Calculated properties

formula, symmetry, case, method, result
sulvanite Cu₃NbTe₄, "P4̄3m, no. 215", "interstitial hydrogen, in the growth limit that most favours this defect", r2SCAN+rVV10 with HSE06 band edges, E_form (EF at midgap) 1.81 eV
trigonal FRhS, "P3m1, no. 156", native rhodium interstitial, r2SCAN+rVV10 with HSE06 band edges, number of unpaired electrons in the +2 charge state 3; number of unpaired electrons in the +1 charge state 2; number of unpaired electrons in the 0 charge state 1; number of unpaired electrons in the -1 charge state 0.00